1. monoclinic As2Sb2SeTe5 (Pm, No. 6), biaxially strained by +0.5% in the (001) plane: SevenNet-0+D3(BJ) (machine-learned potential) strain energy 0.200 meV per atom, average in-plane normal stress (+ tensile, − compressive) 0.226 GPa
2. CdZn3O4 (P3m1), +1.5% biaxial strain in the (0001) plane, other dimensions held: GGA-PBEsol strain energy 3.858 meV per atom, average in-plane normal stress (+ tensile, − compressive) 3.982 GPa
3. ScMg2Se3F (P-6m2), +1.5% biaxial strain in the (0001) plane: GGA-PBEsol strain energy 4.266 meV per atom, average in-plane normal stress (+ tensile, − compressive) 2.556 GPa
4. CoPtNi2Si4 (Pm), +2.4% biaxial strain in the (001) plane: GFN1-xTB (tight binding) (remark: doubtful: it relaxed to a cell whose proportions differ from the given one's by over 8%) strain energy 8.742 meV per atom, average in-plane normal stress (+ tensile, − compressive) 4.064 GPa
5. MgAgAs-type HfNiSn, -4.5% uniaxial strain parallel to [111]: r²SCAN strain energy 26.05 meV per atom, uniaxial stress (tension positive) -9.978 GPa
6. monoclinic Fe3Ni3C2 (C2, No. 5), -1.5% uniaxial strain parallel to [001]: PET-OMat-S (machine-learned potential) strain energy 1.331 meV per atom, uniaxial stress (tension positive) -2.779 GPa
7. Ni2PClBr2, two-dimensional crystal, uniaxial strain εyy = -1.5%, y in-plane and ⊥ shortest lattice vector: RPBE (remark: doubtful) strain energy 1.114 meV per atom
8. FeVO4 (Cmcm), +2.25% shear strain between [010] and [001]: PET-OMat-S (machine-learned potential) strain energy 1.122 meV per atom, shear stress σs 1.274 GPa
9. orthorhombic TaMoN2 (Imm2, No. 44), +2.4% [010] uniaxial strain, lateral dimensions fixed: PET-OMAD-S (machine-learned potential) strain energy 12.37 meV per atom, uniaxial stress (tension positive) 15.97 GPa
10. monoclinic In2Ga3AlN6 (Cm, No. 8), biaxially strained by +1.5% in the (100) plane: GFN1-xTB (tight binding) strain energy 3.373 meV per atom, average in-plane normal stress (+ tensile, − compressive) 2.492 GPa
11. orthorhombic GeSi5 (Pmma, No. 51), -2.4% [010] uniaxial strain, lateral dimensions fixed: GGA-PBEsol strain energy 6.856 meV per atom, uniaxial stress (tension positive) -4.505 GPa
12. trigonal YScAl2O6 (P-3m1, No. 164), (10-10) in-plane biaxial strain of +2.4%, no out-of-plane cell relaxation: r²SCAN strain energy 16.71 meV per atom, average in-plane normal stress (+ tensile, − compressive) 10.01 GPa
13. orthorhombic W2MoSi6 (C222, No. 21), biaxially strained by +0.8% in the (100) plane: MACE-MPA-0 (machine-learned potential) strain energy 3.380 meV per atom, average in-plane normal stress (+ tensile, − compressive) 4.966 GPa
14. rhombohedral LaAlO3 (R-3c, No. 167), biaxially strained by -0.8% in the (0001) plane: optB88-vdW strain energy 1.851 meV per atom, average in-plane normal stress (+ tensile, − compressive) -3.499 GPa
15. anatase-type SnO2 (I41/amd), -1% uniaxial strain along [110]: GGA-PBE strain energy 0.428 meV per atom, uniaxial stress (tension positive) -0.936 GPa
16. trigonal CdZnSeTe (P3m1, No. 156), +2.4% uniaxial strain parallel to [11-20]: Stillinger-Weber (force field) strain energy 2.995 meV per atom, uniaxial stress (tension positive) 1.442 GPa
17. monoclinic Sn5Ge11 (Pm, No. 6), (001) in-plane biaxial strain of +1.6%, no out-of-plane cell relaxation: PET-OMat-S (machine-learned potential) strain energy 5.052 meV per atom, average in-plane normal stress (+ tensile, − compressive) 1.756 GPa
18. PtSe2, two-dimensional crystal, uniaxial strain εyy = +0.5%, y in-plane and ⊥ shortest lattice vector: PET-OMAD-S (machine-learned potential) strain energy 0.155 meV per atom, uniaxial membrane stress (negative in compression) 0.247 N/m
19. ThO2 (Fm-3m), +1% biaxial strain in the (001) plane: r²SCAN strain energy 3.759 meV per atom, average in-plane normal stress (+ tensile, − compressive) 4.074 GPa
20. monoclinic NaGaSi2O6 (C2/c, No. 15), +2.25% uniaxial strain parallel to [010]: GGA-PBE strain energy 2.328 meV per atom, uniaxial stress (tension positive) 3.243 GPa
21. Sb6STe8, two-dimensional crystal, biaxial strain ε∥ = +0.8%: AM05 strain energy 0.957 meV per atom, average in-plane stress (tensile positive) 0.610 N/m
22. NiAgCu2 (R3m), +2% uniaxial strain along [0001]: EAM (force field) strain energy 2.442 meV per atom, uniaxial stress (tension positive) 2.966 GPa
23. HfTi2Ni2Si3 (Pm), +2% biaxial strain in the (001) plane: PET-OMat-S (machine-learned potential) strain energy 5.236 meV per atom, average in-plane normal stress (+ tensile, − compressive) 2.808 GPa
24. tetragonal NaSr2SiI (P4mm, No. 99), +2% uniaxial strain parallel to [001]: PBEsol+D3(BJ) strain energy 1.414 meV per atom, uniaxial stress (tension positive) 0.580 GPa
25. rock-salt TaC, -1% uniaxial strain parallel to [111]: PET-MAD-S 1.6 (machine-learned potential) strain energy 0.827 meV per atom, uniaxial stress (tension positive) -2.336 GPa
26. tetragonal Cu2ZnSnS4 (I-4, No. 82), (001) in-plane biaxial strain of +3%, no out-of-plane cell relaxation: r²SCAN strain energy 16.40 meV per atom, average in-plane normal stress (+ tensile, − compressive) 4.288 GPa
27. tetragonal GeSi3O8 (P-4, No. 81), biaxially strained by +1% in the (001) plane: GGA-PBEsol strain energy 0.388 meV per atom, average in-plane normal stress (+ tensile, − compressive) 0.408 GPa
28. HgGeO3 (R32), -2% biaxial strain in the (0001) plane: WC strain energy 11.37 meV per atom, average in-plane normal stress (+ tensile, − compressive) -7.786 GPa
29. InGaZnO4 (R3m), +2% uniaxial strain along [11-20]: AM05 strain energy 2.116 meV per atom, uniaxial stress (tension positive) 2.750 GPa
30. MoO3, sheet, +1% biaxial strain in its plane: r²SCAN strain energy 1.449 meV per atom, average in-plane stress (tensile positive) 1.522 N/m
31. tetragonal BaSrTi2O6 (I4mm, No. 107), -1% uniaxial strain parallel to [100]: GGA-PBEsol strain energy 1.153 meV per atom, uniaxial stress (tension positive) -2.832 GPa
32. orthorhombic Sr2CaTi3O9 (Cmmm, No. 65), +2% [010] uniaxial strain, lateral dimensions fixed: rigid-ion Morse (force field) strain energy 4.478 meV per atom, uniaxial stress (tension positive) 5.941 GPa